DFT results

Si, interstitial Zr (Zrᵢ), charge 0, spin 1, about C3v symmetry, nucleus: Si with 4 Si at 2.34 to 2.47 Å and 1 Zr at 2.78 Å, 2.78 Å from the atom with the most spin, mean of 3 alike | r2SCAN on HSE06 geometries (remark: the ground state is unsure; not fully relaxed; the isotropic part lacks core polarization) | isotropic hyperfine constant a(²⁹Si) -5.42 MHz | anisotropic ²⁹Si hyperfine constant b (A∥ = a + 2b) -6.17 MHz
4H-SiC, Si vacancy (V_{Si}), 4H polytype, charge -2, spin 1, on the quasi-cubic site of Si, about Cs symmetry, nucleus: Si with 4 C at 1.82 to 1.90 Å, 4.89 Å from the atom with the most spin, mean of 2 alike | r2SCAN on HSE06 geometries (remark: not fully relaxed; the isotropic part lacks core polarization) | isotropic hyperfine constant a(²⁹Si) 10.6 MHz | anisotropic ²⁹Si hyperfine constant b (A∥ = a + 2b) -0.27 MHz